First-principles data

crystal, symmetry, functional, result
calcium titanium silicate (CaTiSiO5), "C2/c, #15", DFT-HSE06, calculated Eg (direct) 4.78 eV; calculated band gap with SOC 4.69 eV
ordered In0.5Al0.5F2, "P4/mmm, #123", DFT-r2SCAN, conduction-band effective mass 0.55 m0
Ca3CoN3, Cmcm, DFT-r2SCAN, B0 93 GPa
LaNi4CuGa2, R-3m, DFT-r2SCAN, Re(ε) at 633 nm -8.6; ε2 at 633 nm 19
Au4 Pd1 Sn1, "C2/m, #12", DFT-r2SCAN, Pd 4d partial density of states at the Fermi level per eV per Pd atom 0.33; Au 5d partial density of states at the Fermi level per eV per Au atom 0.096; Sn 5s partial density of states at the Fermi level per eV per Sn atom 0.088; Sn 5p partial density of states at the Fermi level per eV per Sn atom 0.46
Bi2 In9 Zn1, "P4/mmm, #123", DFT-r2SCAN, Zn 3d partial density of states at the Fermi level per eV per Zn atom 0.008; In 5s partial density of states at the Fermi level per eV per In atom 0.13; In 5p partial density of states at the Fermi level per eV per In atom 0.29; Bi 6s partial density of states at the Fermi level per eV per Bi atom 0.034; Bi 6p partial density of states at the Fermi level per eV per Bi atom 0.62
C10H13NO3, "P-1, #2", r2SCAN+rVV10, electron density-of-states effective mass 6.7 m0; effective density of states at the conduction band edge at room temperature 4.4e+20 cm⁻³; splitting between the lowest and second-lowest conduction bands 0.08 eV; hole effective mass mh* 4.0 m0; hole DOS effective mass 4.6 m0; NV (300 K) 2.4e+20 cm⁻³
Cr1 La1 O6 Te1, "P-31c, #163", r2SCAN+U, mean Bader charge on lanthanum atoms 2.32 e; mean Bader charge on chromium atoms 1.89 e; mean Bader charge on tellurium atoms 3.42 e; mean Bader charge on oxygen atoms -1.27 e